DFT results

HfSe$_{2}$Te$_{2}$Ti in P2/m
functional: MACE-MPA-0 (machine-learned potential)
remark: doubtful: it includes the strain energy of another functional's geometry
E$_{f}$: -0.99 eV atom⁻¹